{"formula": "Mn2FePtNiPd7", "sg": "Cm", "xc": "HSE12s", "remark": "doubtful: it includes the strain energy of another functional's geometry", "alloy formation enthalpy from the Cm parent compounds Mn2FePtNi8 and Mn2FePtPd8 [meV atom⁻¹]": -63.93}